Calculations on tetragonal (P42/nmc) Hf0.5Zr0.5O2 doped with 6.25 at.% Sn (cation basis) (clamped to the polar phase's (001) plane at -2% biaxial strain, in its own lowest orientation, one quasi-random Hf15Zr15Sn2O64 cell) with PBEsol (remark: the same calculation in r2SCAN+rVV10 missed its lab check; the tetragonal cell has distorted in this method) yield a relative energy (polar Pca2_1 film = 0) of 39.9 meV per formula unit.